DFT results

At the r2SCAN meta-GGA level, Al6Ge5 [R-3c] shows a volume of 20.1 Å³/atom.